compound  space group  method  remark  result
YAgAu2Al2  #164  r2SCAN  -  ΔE_f -0.6 eV per atom
TaCoAl2  #123  r2SCAN  -  net magnetization 0.0 μB/atom
BaCaCdSb2  #36  r2SCAN+rVV10  -  mean Bader atomic volume of barium 30.5 Å^3; mean Bader atomic volume of calcium 15.1 Å^3; mean Bader atomic volume of cadmium 25.2 Å^3; mean Bader atomic volume of antimony 46.6 Å^3
BaCa2SbP  P4mm  r2SCAN+rVV10  -  calculated smallest direct gap 1.99 eV; calculated band-gap energy (incl. SOC) 1.78 eV
Ti2Ge  #139  r2SCAN  -  number of electrons in occupied 3d states per Ti atom 3.0; mean energy of the filled titanium 3d states measured from the Fermi level -1.42 eV; number of electrons in occupied 4s states per Ge atom 1.4; mean energy of the filled germanium 4s states measured from the Fermi level -9.00 eV; number of electrons in occupied 4p states per Ge atom 3.3; mean energy of the filled germanium 4p states measured from the Fermi level -2.87 eV
Ba2Mn2As2O  C2/m  r2SCAN  -  effective mass of electrons 0.77 m₀
Mg10TiSnO8(BO3)4  C2/m  r2SCAN  -  nearest-neighbour B–O distance 1.37 Å; nearest-neighbour Ti–O distance 1.89 Å; nearest-neighbour Mg–O distance 1.96 Å; nearest-neighbour Sn–O distance 2.00 Å
TiRhSi  P21/m  r2SCAN  -  mean Bader atomic volume of titanium 10.1 Å^3; mean Bader atomic volume of rhodium 18.4 Å^3; mean Bader atomic volume of silicon 14.5 Å^3
La2SnSb4  #115  r2SCAN+rVV10  -  reflection dip wavelength λ_dip 620 nm; reflectance R(λ_dip) 41 %
Rb7BiO2  Cmmm  r2SCAN+rVV10  -  ΔE_f -0.8 eV per atom
Ca3Rh2Si4  #12  r2SCAN  metallic, and in good metals electrons carry most of the heat  bulk-to-shear modulus ratio 1.82; longitudinal wave speed c_L 5.75 km/s; shear wave velocity 3.24 km/s; Debye velocity 3.60 km/s; T_D 398 K; minimum lattice thermal conductivity 0.94 W/mK
YAg2Te3  C2/m  r2SCAN+rVV10  -  nearest-neighbour Ag–Te distance 2.76 Å; nearest-neighbour Y–Te distance 3.01 Å
SrMg  #63  r2SCAN  -  cell volume per atom 39 A^3/atom
LiInGaI3  #11  r2SCAN+rVV10  -  calculated smallest direct gap 2.13 eV; calculated band-gap energy (incl. SOC) 2.07 eV
Pt3Cu2  R-3m  r2SCAN  -  ω_p 7.14 eV; √⟨v_F²⟩ 5.72 ×10⁵ m/s; product of resistivity and mean free path 6.61 ×10⁻¹⁶ Ω m²; ħω_p,min 5.46 eV; maximum plasma frequency 7.85 eV; resistivity × MFP along the best axis 5.60 ×10⁻¹⁶ Ω m²
La2NiRh3  R-3m  r2SCAN  -  real relative permittivity (n² − k²) at 633 nm -5.6; ε″(633 nm) 25